Computed values

compound, system, functional, remark, result
amorphous HfO2 with 6.7×10¹⁴ F atoms/cm², "etch step *HfF5 + HCl(g) → *HfF5-Cl + H (on 1 O) (HCl splitting its H-Cl bond), at a site where one Hf atom starts bonded to F at 1.89, F at 2.06, F at 2.09, F at 2.15, F at 2.16, O at 1.96 Å, 1.19 nm² cell", transition-state theory on RPBE//r2SCAN+rVV10, "not checked against measurements; one patch of a glass that a learned potential made; one site of one small amorphous model; the surface is metastable, as it has a lower form", "log10 of the rate of crossing the barrier in s⁻¹ (from the gas at 1 Torr, per free site, 25 °C) -5.4; log10 of the rate of crossing the barrier in s⁻¹ (from the gas at 1 Torr, per free site, 250 °C) -2.2; log10 of the rate of crossing the barrier in s⁻¹ (from the gas at 1 Torr, per free site, 600 °C) -0.3"
"(0001)-oriented α-Al2O3 with a hydroxylated surface, 15.3 bridge-bonded OH per nm²", "reaction (O)2AlCl* + H2O → (O)2Al(OH)* + HCl (co-reactant's ligand exchange; following O-H* + AlCl3 → O-AlCl2* + HCl and then O-H* + O-AlCl2* → (O)2AlCl* + HCl; the grafted Al is bonded to two O and one OH of the surface), periodic surface cell, 1.37 nm²", ωB97M-V//r2SCAN+rVV10, r2SCAN+rVV10 missed its lab check on barriers; the saddle may be that of another motion, "activation barrier (from the adsorbed state) 0.67 eV; transition-state energy (relative to the separated reactants) 0.02 eV; reverse barrier (from an intermediate) 0.21 eV; overall barrier (largest rise from any state to a later one, desorption included) 1.20 eV"
a-InGaZnO4 at a low density of 4.75 g/cm³, "Ga atom (bonded to 5 O; to 4 O without the defect; 2.81 Å from the defect) at an O vacancy holding two H (charge +2; as one H on metal and a hydroxyl; the missing O was bonded to 1 Ga and 2 Zn; nearest metals Ga at 1.8 Å, Zn at 2.5 Å, Zn at 2.8 Å, In at 3.1 Å and Ga at 3.7 Å)", HSE06 on r2SCAN geometries, "such values missed their lab check; a learned potential made the glass; the sign means little, as η is near 1", quadrupole coupling C_Q of ⁷¹Ga -23.9 MHz
a-In-Ga-O (cation ratio In:Ga = 1:5), "O atom (bonded to 1 In and 2 Ga; 3.58 Å from the defect) at interstitial H (charge -1; as a hydroxyl; nearest metals Ga at 2.3 Å, Ga at 2.4 Å, In at 2.6 Å, Ga at 2.8 Å and Ga at 3.0 Å)", DFT-r2SCAN, "such values missed their lab check; a learned potential made the glass; metals trap two of the electrons, and in HSE06 such forms are almost never as stable as charge +1", quadrupole coupling C_Q of ¹⁷O 3.74 MHz; field-gradient asymmetry η 0.79
amorphous SiO2 with 4.1×10¹⁴ OH/cm², "reaction [C2H3O2]* + MoO2Br2 → Br* + [C2H3O2]MoO2Br at a full inhibitor layer of acetic acid (bound by AcOH + OH* → C2H3O2* + H2O; 3.4 per nm²), less one molecule per cell,, surface cell area 1.45 nm², p = 10 Pa", transition-state theory on ωB97M-V//r2SCAN+rVV10, not checked against measurements; one patch of a glass that a learned potential made; the slab has a lower form; with estimated vibrations, log10 of the rate constant of the reaction from the adsorbed state in s⁻¹ (400 °C) -1.5
gaseous SiMeBr3, name: tribromo(methyl)silane, ωB97X-D3(BJ), -, zero-point energy 1.129 eV; lowest harmonic wavenumber 102 cm-1; highest harmonic wavenumber 3165 cm-1
"fluorinated anatase TiO2(101), with 10.3 F per nm²", "reaction TiCl* + F* + HCl(g) → TiCl2* + HF(g) at a top Ti atom (originally bonded to 4 O and 2 F), 1.16 nm² cell", r2SCAN+rVV10, not checked against measurements; a state may be metastable, reaction energy of the ligand's uptake 0.38 eV
"amorphous multicomponent oxide with In, Ga and Zn cations in a mole ratio of 1:2:1", "O atom (bonded to 1 Ga and 2 Zn; 3.21 Å from the defect) at an O vacancy holding two H (charge +2; as one H on metal and a hydroxyl; the missing O was bonded to 1 In, 2 Ga and 1 Zn; nearest metals Zn at 1.8 Å, In at 2.0 Å, Ga at 2.4 Å, Ga at 2.8 Å and Ga at 3.2 Å)", DFT-r2SCAN, "not checked against measurements; a learned potential made the glass; includes a lasting rearrangement of the glass; without the cell's charged background, about 0.2 eV higher per unit of positive charge; with the core hole its sign may differ", initial-state O 1s binding-energy shift (relative to its element's mean in the defect-free film) -0.16 eV; initial-state O 1s binding-energy shift (relative to the same atom without the defect) 0.21 eV